DFT results

Formula & System & Method & Remark & Result \\
\hline
amorphous oxide of Ga and Zn in the atomic ratio 2:1 & O atom (bonded to 2 Ga and 1 Zn at 1.81 to 1.95 Å) (the lower in coupling of 2 such), non-defective cell, melt-quench realization 7 & r2SCAN & such values missed their lab check; a learned potential made the glass & C_Q (e²qQ/h) of ¹⁷O 4.73 MHz; asymmetry η$_{Q}$ of the quadrupole coupling tensor 0.65 \\
amorphous oxide of In and Zn in the atomic ratio 2:1 & O atom (bonded to 3 In and 1 Zn; 3.70 Å from the defect) at an O vacancy (charge +2; the missing O was bonded to 3 In and 1 Zn; nearest metals In at 2.0 Å, Zn at 2.4 Å, In at 2.5 Å, In at 2.6 Å and Zn at 3.2 Å) & HSE06 on r²SCAN geometries & such values missed their lab check; a learned potential made the glass; the sign means little, as η is near 1 & C_Q (e²qQ/h) of ¹⁷O -2.10 MHz \\
amorphous InGaZnO_x (In/Ga/Zn molar ratio 2/1/3) & O atom (bonded to 3 In and 1 Zn; 3.04 Å from the defect) at an O vacancy holding one H (charge +1; as H on metal; the missing O was bonded to 2 In, 1 Ga and 1 Zn; nearest metals Ga at 1.7 Å, In at 2.2 Å, In at 2.5 Å, Zn at 2.5 Å and Ga at 3.2 Å) & LAK on r²SCAN geometries & such values missed their lab check; a learned potential made the glass & C_Q (e²qQ/h) of ¹⁷O 2.57 MHz \\
amorphous oxide of Ga and Zn in the atomic ratio 1:2 & O atom (bonded to 1 Ga and 2 Zn; 3.58 Å from the defect) at an O vacancy holding two H (charge +2; as one H on metal and a hydroxyl; the missing O was bonded to 4 Zn; nearest metals Zn at 1.8 Å, Zn at 1.9 Å, Zn at 2.1 Å, Zn at 2.4 Å and Zn at 3.4 Å) & LAK on r²SCAN geometries & such values missed their lab check; a learned potential made the glass & C_Q (e²qQ/h) of ¹⁷O 3.67 MHz \\
amorphous InGaZnO4 of low density (5.24 g/cm³) & O atom (neighbours Zn at 1.92 Å (which has 4 O), In at 2.07 Å (4 O), In at 2.12 Å (4 O); 1.87 Å from the defect) at an O vacancy (charge +2; the missing O was bonded to 1 In, 1 Ga and 1 Zn; nearest metals Zn at 1.8 Å, In at 2.3 Å, Ga at 2.5 Å, Ga at 3.5 Å and In at 4.0 Å) & HSE06 on r²SCAN geometries & such values missed their lab check; a learned potential made the glass; includes a lasting rearrangement of the glass & C_Q (e²qQ/h) of ¹⁷O 6.59 MHz; asymmetry η$_{Q}$ of the quadrupole coupling tensor 0.12 \\
amorphous oxide of Ga and Zn in the atomic ratio 1:1 & O atom (bonded to 1 Ga and 2 Zn; 3.33 Å from the defect) at an O vacancy holding one H (charge -1; as H on metal; the missing O was bonded to 2 Ga and 1 Zn; nearest metals Ga at 1.4 Å, Ga at 2.0 Å, Zn at 2.0 Å, Ga at 3.3 Å and Ga at 3.5 Å) & r2SCAN & such values missed their lab check; a learned potential made the glass; metals trap two of the electrons; includes a lasting rearrangement of the glass & C_Q (e²qQ/h) of ¹⁷O 5.19 MHz; asymmetry η$_{Q}$ of the quadrupole coupling tensor 0.14 \\
amorphous In-Ga oxide (In:Ga = 1:2) & O atom (bonded to 4 In; 3.70 Å from the defect) at an O vacancy (charge 0; the missing O was bonded to 2 In and 1 Ga; nearest metals Ga at 1.5 Å, In at 1.8 Å, In at 2.3 Å, Ga at 3.4 Å and Ga at 3.4 Å) & HSE06 on r²SCAN geometries & such values missed their lab check; a learned potential made the glass & C_Q (e²qQ/h) of ¹⁷O 4.86 MHz \\
amorphous oxide of Ga and Zn in the atomic ratio 5:1 & O atom (bonded to 3 Ga and 1 Zn at 1.81 to 2.31 Å), non-defective cell, melt-quench realization 4 & r2SCAN & such values missed their lab check; a learned potential made the glass & C_Q (e²qQ/h) of ¹⁷O -3.58 MHz; asymmetry η$_{Q}$ of the quadrupole coupling tensor 0.50 \\
amorphous oxide of In and Ga in the atomic ratio 3:1 & O atom (bonded to 3 In and 1 Ga; 3.54 Å from the defect) at interstitial H (charge +1; as a hydroxyl; nearest metals In at 2.6 Å, In at 2.6 Å, In at 2.6 Å, In at 2.8 Å and In at 3.2 Å) & HSE06 on r²SCAN geometries & such values missed their lab check; a learned potential made the glass; includes a lasting rearrangement of the glass & C_Q (e²qQ/h) of ¹⁷O 3.05 MHz \\
amorphous Ga$_{2}$O$_{3}$ & O atom (bonded to 3 Ga; 3.43 Å from the defect) at interstitial H (charge -1; as a hydroxyl; nearest metals Ga at 2.4 Å, Ga at 2.4 Å, Ga at 2.9 Å, Ga at 3.3 Å and Ga at 3.4 Å) & HSE06 on r²SCAN geometries & such values missed their lab check; a learned potential made the glass; metals trap two of the electrons; includes a lasting rearrangement of the glass & C_Q (e²qQ/h) of ¹⁷O 5.70 MHz \\
amorphous InGaZnO_x (In/Ga/Zn molar ratio 2/1/2) & O atom (bonded to 3 In and 1 Zn; 3.51 Å from the defect) at an O vacancy holding two H (charge +2; as one H on metal and a hydroxyl; the missing O was bonded to 3 In and 1 Zn; nearest metals Zn at 1.9 Å, In at 2.1 Å, In at 2.2 Å, Ga at 3.7 Å and In at 3.8 Å) & r2SCAN & such values missed their lab check; a learned potential made the glass & C_Q (e²qQ/h) of ¹⁷O -2.47 MHz; asymmetry η$_{Q}$ of the quadrupole coupling tensor 0.24 \\
amorphous InGaZnO_x (In/Ga/Zn molar ratio 1/4/1) & O atom (bonded to 1 In, 2 Ga and 1 Zn at 1.85 to 2.21 Å), non-defective cell, melt-quench realization 5 & HSE06 on r²SCAN geometries & such values missed their lab check; a learned potential made the glass & C_Q (e²qQ/h) of ¹⁷O 2.77 MHz \\
amorphous oxide of In and Zn in the atomic ratio 1:5 & O atom (bonded to 1 In and 3 Zn; 3.10 Å from the defect) at an O vacancy (charge +2; the missing O was bonded to 4 Zn; nearest metals Zn at 1.9 Å, Zn at 2.0 Å, Zn at 2.1 Å, Zn at 2.9 Å and Zn at 3.3 Å) & LAK on r²SCAN geometries & such values missed their lab check; a learned potential made the glass & C_Q (e²qQ/h) of ¹⁷O 1.04 MHz \\
amorphous InGaZnO_x (In/Ga/Zn molar ratio 4/1/1) & O atom (bonded to 3 In at 2.05 to 2.06 Å), non-defective cell, melt-quench realization 5 & HSE06 on r²SCAN geometries & such values missed their lab check; a learned potential made the glass & C_Q (e²qQ/h) of ¹⁷O 5.56 MHz \\
amorphous InGaZnO_x (In/Ga/Zn molar ratio 2/3/1) & O atom (bonded to 1 In and 2 Ga; 3.01 Å from the defect) at an O vacancy (charge +2; the missing O was bonded to 1 In, 2 Ga and 1 Zn; nearest metals Zn at 2.2 Å, Ga at 2.3 Å, Ga at 2.3 Å, In at 2.5 Å and Ga at 3.3 Å) & LAK on r²SCAN geometries & such values missed their lab check; a learned potential made the glass; includes a lasting rearrangement of the glass & C_Q (e²qQ/h) of ¹⁷O 5.40 MHz \\
amorphous InGaZnO_x (In/Ga/Zn molar ratio 10/1/1) & O atom (bonded to 1 In, 1 Ga and 1 Zn at 1.83 to 2.13 Å), non-defective cell, melt-quench realization 7 & r2SCAN & such values missed their lab check; a learned potential made the glass; the sign means little, as η is near 1 & C_Q (e²qQ/h) of ¹⁷O -4.38 MHz; asymmetry η$_{Q}$ of the quadrupole coupling tensor 0.91 \\
amorphous oxide of In and Zn in the atomic ratio 5:1 & O atom (bonded to 4 In; 3.30 Å from the defect) at an O vacancy with one H 2.1 Å away (charge -1; as H on metal; the missing O was bonded to 3 In; the metals nearest to the vacant site are In at 1.7 Å, In at 1.8 Å, In at 2.2 Å, In at 3.6 Å and In at 3.9 Å) & r2SCAN & such values missed their lab check; a learned potential made the glass; the structure isn't a minimum in HSE06; metals trap two of the electrons, and in HSE06 such forms are almost never as stable as charge +1 & C_Q (e²qQ/h) of ¹⁷O 2.90 MHz; asymmetry η$_{Q}$ of the quadrupole coupling tensor 0.73 \\
amorphous InGaZnO_x (In/Ga/Zn molar ratio 3/2/1) & O atom (neighbours Ga at 1.84 Å (which has 5 O), Ga at 1.87 Å (5 O), Zn at 1.94 Å (5 O); 2.4 Å from the defect) at interstitial H (charge -1; as H on metal; nearest metals In at 1.8 Å, Ga at 2.5 Å, Zn at 2.7 Å, In at 3.0 Å and Ga at 3.1 Å) & HSE06 on r²SCAN geometries & such values missed their lab check; a learned potential made the glass; usually not the lowest form at this charge & C_Q (e²qQ/h) of ¹⁷O 5.39 MHz; asymmetry η$_{Q}$ of the quadrupole coupling tensor 0.45 \\
amorphous oxide of In and Ga in the atomic ratio 2:1 & O atom (bonded to 4 In; to 4 In and 1 Ga without the defect; 2.68 Å from the defect) at an O vacancy holding two H (charge +2; as one H on metal and a hydroxyl; the missing O was bonded to 1 In and 2 Ga; nearest metals Ga at 2.0 Å, Ga at 2.1 Å, In at 2.4 Å, In at 3.0 Å and Ga at 3.7 Å) & LAK on r²SCAN geometries & such values missed their lab check; a learned potential made the glass; the sign means little, as η is near 1 & C_Q (e²qQ/h) of ¹⁷O -1.24 MHz \\
amorphous Ga-Zn oxide (Ga:Zn = 1:5) & O atom (bonded to 1 Ga and 2 Zn; 2.76 Å from the defect) at an O vacancy (charge +2; the missing O was bonded to 2 Ga and 1 Zn; nearest metals Ga at 2.1 Å, Zn at 2.6 Å, Zn at 3.0 Å, Ga at 3.3 Å and Zn at 3.4 Å) & HSE06 on r²SCAN geometries & such values missed their lab check; a learned potential made the glass & C_Q (e²qQ/h) of ¹⁷O 6.68 MHz \\
amorphous oxide of In and Zn in the atomic ratio 1:2 & O atom (bonded to 2 In and 2 Zn; 3.84 Å from the defect) at an O vacancy holding one H (charge +1; as H on metal; the missing O was bonded to 2 In and 2 Zn; nearest metals Zn at 1.9 Å, In at 2.1 Å, In at 2.2 Å, Zn at 2.7 Å and Zn at 3.4 Å) & r2SCAN & such values missed their lab check; a learned potential made the glass; includes a lasting rearrangement of the glass & C_Q (e²qQ/h) of ¹⁷O 1.55 MHz; asymmetry η$_{Q}$ of the quadrupole coupling tensor 0.68 \\
amorphous oxide of In and Ga in the atomic ratio 1:1 & O atom (bonded to 2 In and 2 Ga at 1.92 to 2.39 Å), non-defective cell, melt-quench realization 8 & HSE06 on r²SCAN geometries & such values missed their lab check; a learned potential made the glass & C_Q (e²qQ/h) of ¹⁷O 2.96 MHz \\
amorphous InGaZnO_x (In/Ga/Zn molar ratio 5/1/6) & O atom (bonded to 2 In, 1 Ga and 1 Zn; 3.44 Å from the defect) at interstitial H (charge -1; as a hydroxyl; nearest metals Zn at 2.4 Å, Zn at 2.4 Å, Zn at 2.4 Å, Ga at 2.6 Å and In at 2.7 Å) & HSE06 on r²SCAN geometries & such values missed their lab check; a learned potential made the glass; it may ionize in a larger cell; metals trap two of the electrons, and in HSE06 such forms are almost never as stable as charge +1; includes a lasting rearrangement of the glass; the sign means little, as η is near 1 & C_Q (e²qQ/h) of ¹⁷O -1.89 MHz \\
amorphous In-Ga oxide (In:Ga = 1:5) & O atom (bonded to 2 In and 1 Ga; 3.30 Å from the defect) at an O vacancy holding two H (charge 0; as two H on metals; the missing O was bonded to 3 Ga; nearest metals Ga at 1.9 Å, Ga at 2.0 Å, Ga at 2.1 Å, Ga at 3.7 Å and Ga at 3.9 Å) & r2SCAN & such values missed their lab check; a learned potential made the glass & C_Q (e²qQ/h) of ¹⁷O 5.57 MHz; asymmetry η$_{Q}$ of the quadrupole coupling tensor 0.39 \\